Computed values

GGA-PBEsol gives Hf4WC2N3 [I4mm] a mean density of states in a window of roughly ±0.2 eV centred on E_F of 0.340 states/eV per atom. optB88-vdW predicts that Au2CoSn [F-43m] has a mean density of states in a window of roughly ±0.2 eV centred on E_F of 0.846 states/eV per atom, an average electron speed at the Fermi level of 3.578 10⁵ m/s, a near-E_F spin polarization of -48.82 % and a maximum local spin moment of 1.172 μB. HSE predicts that YIrP [P-6m2] has a mean density of states in a window of roughly ±0.2 eV centred on E_F of 0.450 states/eV per atom and an average electron speed at the Fermi level of 6.652 10⁵ m/s. WC gives NbIrSi [P-62m] a mean density of states in a window of roughly ±0.2 eV centred on E_F of 0.811 states/eV per atom.